crystal & space group & method & DOS at the Fermi level [per eV per atom] \\
\hline
Y5RhIr4 & P4/mmm & r²SCAN & 0.26 \\
tetragonal Cu1 Ga6 La1 & P4/mmm & r²SCAN & 0.19 \\
hexagonal Mg1 Zn3 & P6$_{3}$/mmc & r²SCAN & 0.23 \\
orthorhombic Au1 Np1 S5 Sr2 & Cmc2$_{1}$ & r²SCAN & 0.23 \\
La3Cu2Ge3 & Cmcm & r²SCAN & 0.77 \\
orthorhombic Cu2 Ge1 S3 & Imm2 & r²SCAN & 0.036 \\
6H-CaAlSi & P6$_{3}$/mmc & r²SCAN & 0.32 \\
Nb4Ir5Zn & P4/mmm & r²SCAN & 0.71 \\